(001) scheelite-type ZrGeO4 surface, 7.9 Å thin film
functional: PBE
γ_surf: 0.87 J/m²